DFT results

RPBE ΔSCF on r²SCAN+rVV10 geometries gives a surface Ru atom (bonded to 6 Al and 4 Ru, and to O of the adsorbate; 0.1 Å above the adsorbate-free surface's top heavy atom) beside intact adsorbed iPrOH on pristine RuAl (110) facet (θ = 1.00 nm⁻²) (remark: its lab check passed, but had no case like this) a Ru 3d5/2 CLS relative to the substrate component of 0.10 eV.